{"formula": "CdMnO₂", "sg": "R3̄m", "case": "+2.25% (0001) biaxial strain, out-of-plane dimension fixed", "xc": "revPBE", "remark": "not the ground state", "largest atomic spin magnetic moment [Bohr magnetons]": 4.393}
{"formula": "MnCoB", "sg": "Pnma", "xc": "PBEsol", "remark": "not the ground state", "crystal density [g/cm^3]": 8.019, "mean nearest-neighbor separation [Å]": 2.077, "unit-cell edge length a [Å]": 5.325, "b-axis length [Å]": 3.155, "c-axis length [Å]": 6.146, "mean bond length between the B site and its 9 nearest neighbours [Å]": 2.155}
{"formula": "NiFe", "sg": "Pm-3m", "xc": "PBE", "E_f [eV atom⁻¹]": 0.08}
{"formula": "InGaO3", "sg": "R32", "xc": "PBEsol", "Voigt–Reuss–Hill shear modulus [GPa]": 74.94, "Young's modulus (Voigt–Reuss–Hill average) [GPa]": 198.7, "elastic stiffness constant C11 [GPa]": 324.3, "elastic stiffness constant C12 [GPa]": 166.8, "elastic stiffness constant C13 [GPa]": 121.9}
{"formula": "Se", "sg": "P3₁21", "case": "1.5 GPa", "xc": "PBE+D3", "calculated bandgap energy [eV]": 0.39, "expt.": "Se (hexagonal, P3121) at ambient pressure: band gap = 1.74 eV (300 K, direct)"}
{"formula": "Y₂GeHfO₇", "sg": "Cm", "xc": "MACE-MPA-0 (machine-learned potential)", "E_f [eV atom⁻¹]": -3.21}
{"formula": "TaW₃S₆Te₂", "sg": "P6̄m2", "case": "+1.5% (0001) biaxial strain", "xc": "PBE+D3(BJ)", "εzz (z normal to the (0001) plane) [%]": -0.445}
{"formula": "BaSrTi2O6", "sg": "P4/mmm", "case": "+2.25% shear strain between [110] and [001]", "xc": "PBEsol", "me* [m_0]": 0.58}
{"formula": "TiGeSi₂N₄O₂", "sg": "P1", "case": "uniaxial strain ε = +1% along [010]", "xc": "PET-OMAD-S (machine-learned potential)", "average volume per atom [Å³/atom]": 13.5}
{"formula": "moschelite (HgI)", "sg": "I4/mmm", "case": "at 1 GPa", "xc": "GLLB-SC", "remark": "doubtful", "me* [m_0]": 0.18}
{"formula": "Cu6STeCl2", "sg": "C2", "xc": "PET-OMat-S (machine-learned potential)", "remark": "without LO-TO splitting", "maximum zone-center phonon frequency (no LO-TO splitting) [cm-1]": 319}
{"formula": "Ta₆GeSi", "sg": "Pm3̄", "case": "+1% (001) biaxial strain", "xc": "r2SCAN", "average volume per atom [Å³/atom]": 17.1}